Calculated properties

rSCAN gives a sheet of BiSbSeTe2 (R3m) (thickness of 2 layers) an electron effective mass of 0.12 electron masses.